trirutile Cr$_2$TeO$_6$(001) slab, 18.3 Å thick film by HSE06 (remark: doubtful: the cell's symmetry or starting geometry may have kept it from a lower structure) => separation of the closest pair of atoms 1.578 Å